DFT results

With a collision-limit estimate on ωB97M-V//PBE0-D3(BJ) with Lindemann falloff, we obtain for the gas-phase reaction Al(C2H5)2Cp → Al(C2H5)(CH2)Cp + CH3 (remark: not checked against measurements) a log10 of an upper bound on the rate constant in s⁻¹ (300 °C, in 100 Pa of N2) of -12.5.
With RPBE//rev-vdW-DF2, we obtain for the reaction SiH(CH3)2* → Si(CH3)2* + H* on Ru(0001) an activation barrier from the adsorbed reactant of 0.06 eV.
Calculations on an O atom (neighbours Ga at 1.92 Å (which has 4 O), Zn at 1.96 Å (4 O), Zn at 2.07 Å (4 O), Zn at 2.08 Å (4 O); 2.9 Å from the defect) at an O vacancy (charge +2; the missing O was bonded to 2 In and 2 Zn; nearest metals In at 2.4 Å, Zn at 2.4 Å, In at 2.4 Å, Zn at 2.5 Å and Zn at 3.2 Å) in a-InGaZnO₄ (cooling rate 270 K/ps) with r²SCAN (remark: such values missed their lab check; a learned potential made the glass) yield a quadrupole coupling C_Q of ¹⁷O of -3.17 MHz and a field-gradient asymmetry η of 0.53.
With CCSD(T)//ωB97X-D3(BJ), we obtain for the gas-phase dissociative electron attachment e⁻ + SiMe3(NHMe) → SiMe2(NHMe)⁻ + CH3 (remark: not checked against measurements) a thermochemical threshold energy at 0 K of 3.06 eV.
With r²SCAN+rVV10//rev-vdW-DF2, we obtain for Ta(CH₃OH)N adsorbed on the nitrogen-terminated (101̄1) face of epsilon-phase TaN (remark: the same calculation in rev-vdW-DF2 missed its lab check) a formation energy (against Ta(s), CH4(g), H2O(g), NH3(g) and H2(g)) of -0.62 eV.
Calculations on [Fe(H₃SiO₄)(H₂O)₅]+ in water (octahedral, quintet, ligand bound by 1 O, protonated at O ×3; ligand, in any protonation state: silicate) with B3LYP-D4/C-PCM with no outer waters yield a O-H bond length of the most positive H of 0.971 Å, a zero-point energy of 444.5 kJ/mol and a coordination number of Fe of 6.
Calculations on the reaction Si-N + H2 → Si-H + H-N of one molecule with one Si-N bond in silicon-rich hydrogenated amorphous silicon nitride (SiN:H) with 13% H (modelled as Si52N56H16) (at one 1.79 Å bond picked as typical, with the attacked Si bonded to 1 H, 2 N and 1 Si, and the leaving N to 3 Si at angles of 108° and 115° to the bond) with rev-vdW-DF2 on r²SCAN+rVV10 geometries (remark: not checked against measurements; the glass is a bond-switching model) yield an energy of the molecule beside the bond before it reacts (relative to the free gas and the empty glass) of 0.62 eV.
With PBEsol on HSE06 geometries, we obtain for Oᵢ in beta-Ga₂O₃ (charge -1, spin 1/2, about Ci symmetry, nucleus: Ga with 6 O at 1.87 to 2.11 Å, 3.43 Å from the atom with the most spin, mean of 2 alike) (remark: this charge is never the stable one; the isotropic part lacks core polarization) an isotropic ⁶⁹Ga hyperfine coupling a of -18.8 MHz and an axial ⁶⁹Ga hyperfine coupling b (A∥ = a + 2b) of 1.15 MHz.
With optB86b-vdW on r²SCAN geometries, we obtain for Co migration by the vacancy mechanism in Ta2N (P-31m) (on Ta's site, paired with a vacancy of Ta) (remark: the same calculation in r2SCAN missed its lab check; a lower path may be missing) an activation energy of diffusion at a fixed vacancy concentration of 2.62 eV.
With ωB97M-V//ωB97X-D3(BJ), we obtain for the gas-phase silylation TiCpCl3 + SiH4 → Ti(SiH3)CpCl2 + HCl (remark: not checked against measurements) a reaction enthalpy at 298 K of 126.9 kJ/mol, a Gibbs energy of reaction at 100 °C and 1 bar of 130.8 kJ/mol, a Gibbs energy of reaction at 200 °C and 1 bar of 132.0 kJ/mol, a Gibbs energy of reaction at 300 °C and 1 bar of 133.0 kJ/mol and a Gibbs energy of reaction at 400 °C and 1 bar of 134.0 kJ/mol.
With rev-vdW-DF2, we obtain for the reaction HN(CH3)2* → CH3NHCH2* + H* on Al/Co-terminated CoAl(110) (remark: this method missed its lab check) an activation barrier from the adsorbed reactant of 0.65 eV and an energy of the transition state relative to the gas-phase reactant of -0.44 eV.
With r²SCAN-D4//ωB97X-D3(BJ), we obtain for the gas-phase dissociative electron attachment e⁻ + WCl5(PMe3) → WCl5⁻ + PMe3 (remark: not checked against measurements) a thermochemical threshold energy at 0 K of -1.60 eV.
Calculations on the band of the symmetric C-H stretch of CH3 bonded to C (one mode per cell) at the reacting site after the step O-H* + Si(nPr)Cl3 → O-Si(nPr)Cl2* + HCl on amorphous SiO2 with 4.1 OH per nm² (1.5 nm² cell) with r²SCAN+rVV10 (remark: not checked against measurements; one small patch, and a learned potential made the glass; the product may have lower forms) yield an infrared intensity (per cell, field normal to the surface) of 5.0 km/mol.
Calculations on an additional ruthenium atom in the amorphous Si₃N₄ matrix (for q = +4, averaged over cells with only the lowest-energy site of each counted) with r²SCAN (remark: a learned potential made the glass; charge or spin leaves the guest in some cells; the guest binds to a flaw of the glass in some cells) yield a Bader charge of Ru of 1.27 e and a net spin moment of 2 μB.
With DD-PBE0, we obtain for F on O's site in amorphous In-Ga-Zn oxide (In:Ga:Zn = 1:1:4) (Fermi level at the conduction band minimum, against ½F2 and ½O2) (remark: a learned potential made the glass; not checked against measurements; some of its traps are shallow in r2SCAN, and may ionise in a larger cell) a standard deviation over sites of the formation energy (charge -1) of 0.44 eV.
Calculations on the first transition state in the aqueous cleavage of the Si-Si bond of Si(SiH3)(NH2)(OH)-SiH3 (a cluster model of silicon with nitrogen) by water (3 further explicit waters, in pure water, associative path; at this point: Si-O forms and 2 H transfers) with ωB97M-V/SMD//B3LYP-D4 yield a Si-Si Wiberg bond order (bond to the leaving group) of 0.93, an intrinsic atomic orbital charge on the central Si of 0.98 e, an intrinsic atomic orbital charge on the leaving Si of 0.35 e and a Si-O Wiberg bond order (forming bond) of 0.24.
With HSE, we obtain for the (-111) twin boundary in monoclinic HfO2 (remark: not checked against measurements) a work of separation of 1.32 J/m².
With HISS + transition-state theory with a kT/h prefactor, we obtain for an As DB with one Al, one Ga and one In back bond near the Al₂O₃/As-terminated In₀.₅Ga₀.₅As(001) interface (1.1 Å into the In0.5Ga0.5As from interface 1, the upper As-terminated (001) face of In0.5Ga0.5As against Al2O3, total charge 0, reaction: As-H → bare As + H in a nearby bond) (remark: one path at one site in one model; the bonds that change differ from those named; not checked against measurements) a log10 of the zero-point-corrected forward rate per second (at 125 °C) of -4.7, a log10 of the zero-point-corrected forward rate per second (at 400 °C) of 2.7, a log10 of the zero-point-corrected reverse rate per second (at 125 °C) of 6.4 and a log10 of the zero-point-corrected reverse rate per second (at 400 °C) of 9.3.
With transition-state theory with Eckart tunneling on r²SCAN-D4//ωB97X-D3(BJ), we obtain for the gas-phase reaction HfCpCl3 + HOSiH2OSiH2OH → Hf(OSiH2OSiH2OH)CpCl2 + HCl (second reactant: a molecular model of a pair of neighbouring silanols; surface modeled: silica) (remark: not checked against measurements; a proton relay through the neighboring OH wasn't searched, and can be far lower; another of the model's groups binds in the highest saddle, which may lie too low; overstated, as the saddle lies below the reactants) a log10 of the rate constant in cm³ molecule⁻¹ s⁻¹ (100 °C, high-pressure limit) of -13.7, a log10 of the rate constant in cm³ molecule⁻¹ s⁻¹ (200 °C, high-pressure limit) of -14.6, a log10 of the rate constant in cm³ molecule⁻¹ s⁻¹ (300 °C, high-pressure limit) of -15.1 and a log10 of the rate constant in cm³ molecule⁻¹ s⁻¹ (400 °C, high-pressure limit) of -15.5.
Calculations on the gas-phase electron–NOI collision process yielding the NO⁺ fragment ion, a neutral I atom and 2 free electrons with CCSD(T)//ωB97X-D3(BJ) (remark: not checked against measurements) yield a thermochemical threshold energy at 0 K of 9.81 eV.
Calculations on a pair of neutral Ni and Hf atoms in vacuum (state: lowest found, energy reference: free atoms) with scalar-relativistic ωB97M-V (remark: not checked against measurements; lacks spin-orbit coupling, which matters here) yield an interaction energy (1.6 Å apart) of 4.015 eV, an interaction energy (1.8 Å apart) of 0.076 eV and an interaction energy (2 Å apart) of -1.209 eV.
With ωB97M-V//r²SCAN+rVV10, we obtain for the reaction C4H12NSi* + H2O → C4H13NOSi + H* at a full inhibitor layer of bis(dimethylamino)dimethylsilane (bound by SiMe2(NMe2)2 + H* → SiC4H12N* + C2H7N; 2.3 per nm²) on hydroxylated monoclinic ZrO2(-111), with 4.5 bridging OH per nm² (1.33 nm² cell) (remark: r2SCAN+rVV10 missed its lab check on layers' densities and losses; a higher saddle may lie on the way) an activation barrier (from the adsorbed state) of 1.52 eV and a transition-state energy (relative to the separated reactants) of 0.46 eV.
Calculations on the reaction Si3H8(g) + H* → SiH3* + Si2H6(g) (exchange with a surface group; the molecule's Si atom gives one of its own H atoms to the leaving group, and takes the surface's) at a surface Si atom that is rebonded to a step on H-passivated Si(001)-(2×1) with rebonded SB step edges (slab model with a 4.73 nm² lateral cell) with r²SCAN+rVV10 (remark: not checked against measurements; a lower path may exist) yield an activation barrier (from the adsorbed state) of 1.94 eV, a transition-state energy (relative to the separated reactants) of 1.49 eV, a reverse barrier (from the adsorbed products) of 2.02 eV and an overall barrier (largest rise from any state to a later one, desorption included) of 1.94 eV.
Calculations on W_Al in wurtzite AlN (defect conc. 1E20/cm3, q = +1, 2 unpaired e⁻, directional avg., excl. free-carrier scattering) with HSE06 (partly with r²SCAN force constants) + T-matrix and Boltzmann transport (remark: the same calculation in r2SCAN missed its lab check on dopants that give free carriers; the defect's scattering is probably a little low; leaves out scattering by the defect's spin or reorientation) yield a lattice thermal conductivity at 300 K (with only the defect's force-constant change) of 204 W/(m K).